the aqueous cleavage of the Ta-O bond of TaO(OH)2-OTaO(OH)2 (a cluster model of Ta2O5) by H2PO4⁻, 3 further explicit waters, etchant at 1 mol/L, a path on which the metal first binds the new group by ωB97M-V/SMD//B3LYP-D4 (remark: this method missed its lab check; includes the metal's uptake of water; the metal may hold too few waters; forms with a further bridge, which can be much lower, were left out) => electronic energy of the entrance-channel complex relative to the separated-reactant asymptote -153.0 kJ mol⁻¹, electronic energy change from the separated reactants to the first transition state (forming the Ta-O bond) -140.7 kJ mol⁻¹, electronic energy of the first intermediate (bond intact, new non-water ligand on the metal) relative to the separated reactants -194.5 kJ mol⁻¹, electronic energy of the second transition state (hydrogen transfer) with respect to the isolated reactants -168.2 kJ mol⁻¹, electronic energy change from separated reactants to the second intermediate, in which the metal has gained a ligand other than water and the bond is still intact -182.3 kJ mol⁻¹
Sn(CH<sub>3</sub>)<sub>2</sub>(OH)-OSn(OH)<sub>2</sub>CH<sub>3</sub> cluster (model of a Sn-oxo resist) undergoing Sn-O bond cleavage by HF<sub>2</sub>⁻ in aqueous solution, 3 further explicit waters, etchant at 1 mol/L, a path on which the metal first binds the new group by ωB97M-V/SMD//B3LYP-D4 (remark: this method missed its lab check; includes the metal's uptake of water; the metal may hold too few waters; forms with a further bridge, which can be much lower, were left out) => electronic energy of the entrance-channel complex relative to the separated-reactant asymptote -81.6 kJ mol⁻¹, electronic energy of TS1 (Sn–F bond formation and H transfer) relative to the separated reactants -60.9 kJ mol⁻¹, electronic energy of the first intermediate (bond intact, new non-water ligand on the metal) relative to the separated reactants -99.7 kJ mol⁻¹, electronic energy change from separated reactants to the second intermediate, in which the metal has gained a ligand other than water and the bond is still intact -118.9 kJ mol⁻¹, relative electronic energy of TS3 (transfer of 2 H, separated reactants = 0) -70.7 kJ mol⁻¹, E<sub>rel</sub>(Int3) vs. separated reactants, bond unbroken, new non-aqua group on the metal -125.3 kJ mol⁻¹